Simulation summary

Calculations on the (100) surface of tantalum triselenide (TaSe3) [P21/m, No. 11] (terminated by a half layer of Se, with a half layer of Se and Ta beneath) with r2SCAN+rVV10 yield a direction-averaged surface stress (tensile positive) of 0.4 N/m.

Calculations on Ga-vacancy-assisted migration of Ga-site Y in gallium monoarsenide (GaAs) (zinc-blende, q = -3) with r²SCAN (remark: this method missed its lab check) yield a migration energy E_m for 3D transport of 2.34 eV.

With r²SCAN, we obtain for the (0001) surface of SrIrTeO6 [P312] (ending in half a plane of IrTe over 3 O, from the bulk band edges) an electron affinity χ of 5.18 eV.

With r2SCAN+rVV10, we obtain for Na2HfI6 [R-3] a V/N of 37.4 Å³/atom.

With DD-RSH-CAM, we obtain for O-site N in Ca2VO4Cl [Pbcm, No. 57] (Wyckoff position 8e at (0.46, 0.23, 0.62)) (remark: further charges may be stable) an ε(0/1-) − E_v of 2.91 eV and an E_c − ε(0/1-) of 3.89 eV.

Calculations on the (010) surface of Mg2PdO4 [Cmmm] (ending in O over 2 Mg, from the bulk band edges) with HSE yield an electron affinity χ of 3.37 eV.

Calculations on the (001) surface of ScPd2Sn2 [Pmmn, No. 59] (terminated by a half layer of Pd, with ScSn, Pd and Pd beneath) with r²SCAN yield a work function Φ of 4.07 eV.

With HSE, we obtain for a vacancy on the Hf sublattice in Ca2Hf7O16 [R-3, No. 148] (Wyck. 18f, x/a = 0.0, y/b = 0.37, z/c = 0.89) an ε(1+/0) − E_v of 1.12 eV, an E_c − ε(1+/0) of 4.86 eV, an ε(0/1-) − E_v of 1.60 eV, an E_c − ε(0/1-) of 4.37 eV, an ε(3-/4-) − E_v of 2.10 eV and an E_c − ε(3-/4-) of 3.88 eV.